crystal, space group, case, functional, result
Na2MgZnAs2, P-4m2, "+2% biaxial strain in the (001) plane, other dimensions held", DFT (LDA), ΔE vs. the undeformed cell 5.452 meV atom⁻¹; mean biaxial stress (tension positive) 2.033 GPa
ScGe2BiSe5, "P3m1, no. 156", +2% equibiaxial strain in (0001), rev-vdW-DF2, ΔE vs. the undeformed cell 4.283 meV atom⁻¹; mean biaxial stress (tension positive) 1.376 GPa
ordered W0.5Mo0.5N, "Pmm2, no. 25", under uniaxial strain of -1.5% in the [100] direction, PET-OMAD-S (machine-learned potential), ΔE vs. the undeformed cell 2.680 meV atom⁻¹; longitudinal stress in uniaxial tension (+) or compression (−) -5.845 GPa
BiSb3Te6, -, "2D slab, under an in-plane biaxial strain of +1%", PET-OMat-S (machine-learned potential), ΔE vs. the undeformed cell 1.341 meV atom⁻¹; mean normal membrane stress (tension positive) 0.635 N/m
Zn5S3Te2, C2, +3% uniaxial strain along [010], PET-OMat-S (machine-learned potential), ΔE vs. the undeformed cell 3.263 meV atom⁻¹; longitudinal stress in uniaxial tension (+) or compression (−) 1.512 GPa
Ruddlesden-Popper Ba2ZrS4, -, -0.5% equibiaxial strain in (001), DFT (LDA), ΔE vs. the undeformed cell 0.648 meV atom⁻¹; mean biaxial stress (tension positive) -0.803 GPa
ordered WS1.5Se0.5, "Cm, no. 8", -2% equibiaxial strain in (100), PBE+D3(BJ), ΔE vs. the undeformed cell 13.56 meV atom⁻¹; mean biaxial stress (tension positive) -6.052 GPa
LaSbTe, "P4/nmm, no. 129", -0.8% equibiaxial strain in (110), DFT-PBE, ΔE vs. the undeformed cell 1.683 meV atom⁻¹; mean biaxial stress (tension positive) -1.088 GPa
intermetallic BaHfNi4Al6, "P6/mmm, no. 191", +1.2% equibiaxial strain in (0001), SevenNet-0 (machine-learned potential), ΔE vs. the undeformed cell 2.742 meV atom⁻¹; mean biaxial stress (tension positive) 2.165 GPa
calcium iodide, "Pnnm, no. 58", "+1.6% strain along [010], no Poisson relaxation", DFT (LDA), ΔE vs. the undeformed cell 0.977 meV atom⁻¹; longitudinal stress in uniaxial tension (+) or compression (−) 0.541 GPa
RbAgGeF6, "P3m1, no. 156", under uniaxial strain of -0.8% in the [0001] direction, DFT-PBE, ΔE vs. the undeformed cell 0.044 meV atom⁻¹; longitudinal stress in uniaxial tension (+) or compression (−) -0.138 GPa
ordered Mg0.5Zn0.5O, "P-4m2, no. 115", +1.5% equibiaxial strain in (001), DFT-PBE, ΔE vs. the undeformed cell 1.658 meV atom⁻¹; mean biaxial stress (tension positive) 1.391 GPa